Calculated properties

crystal & symmetry & theory & remark & highest Γ-point phonon frequency [cm-1] \\
\hline
monoclinic ordered SrNi$_{2}$Mg$_{1.5}$Zn$_{1.5}$ & No. 10 & PBEsol & without LO-TO splitting & 358 \\